According to r2SCAN, FeNiSbAs (Pmn2_1) has a formation energy from the elements of -0.10 eV atom⁻¹.